r²SCAN+rVV10 predicts that polar orthorhombic (Pca21) HfO2 with Tb on 12.5% of the cation sites and compensating vacancies on 3.12% of the O sites (fully relaxed, single Hf28Tb4O62 SQS) has a mean Born effective charge of Tb of 3.98 e, a mean Born effective charge of Hf of 5.14 e and a mean Born effective charge of O of -2.58 e.